Calculated properties

formula; symmetry; method; result
CoFe₃Zr₂; R3̄m; DFT (r2SCAN); "site magnetic moment (max.) 2.59 Bohr magnetons; saturation magnetization 0.92 T; magnitude of the spin polarisation of the Fermi-level density of states 7 %; energy advantage of parallel spin alignment over the best alternative arrangement 95 meV per magnetic atom"
W₃Ni₂CdBa₆O₁₈; P3̄m1; DFT (r2SCAN); "site magnetic moment (max.) 1.68 Bohr magnetons; saturation magnetization 0.00 T; energy advantage of parallel spin alignment over the best alternative arrangement -10 meV per magnetic atom"